{"compound": "BiSbS3", "space_group": "C2", "system": "neutral V_S center (next to 1 Bi and 1 Sb), 30-atom cell, from the pure elements", "method": "PBEsol", "defect formation enthalpy ΔH_f [eV]": 0.74}